CsTlBi₂S₄ in R-3m by r2SCAN, of the electrons alone, at long wavelengths => birefringence Δn 0.559, optical index n 3.032
ScNiP in F-43m by r2SCAN, of the electrons alone, at long wavelengths => birefringence Δn 0.000, optical index n 3.894
TlLaGeCl₆ in P3 by r2SCAN, of the electrons alone, at long wavelengths => birefringence Δn 0.040, optical index n 2.033
Sn₃SeI₂Br₂ in P-3m1 by r2SCAN, of the electrons alone => birefringence Δn 0.726, optical index n 2.845
Cs3BiBr6 in C2/c by r2SCAN, of the electrons alone => birefringence Δn 0.021, optical index n 1.812
CaCd₂Sb₂ in P-3m1 by r2SCAN, of the electrons alone, at long wavelengths => birefringence Δn 0.151, optical index n 3.652
aluminium orthophosphate in C222₁ by r2SCAN, of the electrons alone, at long wavelengths => birefringence Δn 0.006, optical index n 1.494 [expt.: AlPO4 (berlinite, P3121): refractive index = 1.524 (mean of ordinary and extraordinary indices, wavelength not clearly stated)]
TlSbP₂Se₆ in P2₁ by r2SCAN, of the electrons alone, at long wavelengths => birefringence Δn 0.198, optical index n 2.930